Computed values

ZrSnS4 (space group C2/m), sheet, 2 layers
functional: rVV10
hole eff. mass (directional harmonic avg.): 0.395 m_e

SrCl4 (space group #2)
functional: DFT-PBEsol
hole eff. mass (directional harmonic avg.): 2.524 m_e
arithmetic mean of the Voigt and Reuss shear moduli: 4.39 GPa
modulus of elasticity (Hill average): 11.45 GPa
Poisson's ratio ν_H in the Hill approximation: 0.305
longitudinal acoustic velocity (polycrystalline average): 2.430 km/s

Ba3Sr3Bi2SbCl3 (space group #8)
functional: DFT-r2SCAN
hole eff. mass (directional harmonic avg.): 0.571 m_e
arithmetic mean of the Voigt and Reuss shear moduli: 9.09 GPa
modulus of elasticity (Hill average): 23.63 GPa
energy of mixing ΔE_mix (reference states: BaSrSbCl and BaSrBiCl, both in space group R3m): -0.307 meV/atom
Poisson's ratio ν_H in the Hill approximation: 0.300
longitudinal acoustic velocity (polycrystalline average): 2.580 km/s

Cs2PbCl6 (space group #164)
functional: r²SCAN+D3(BJ)
remark: doubtful
hole eff. mass (directional harmonic avg.): 3.013 m_e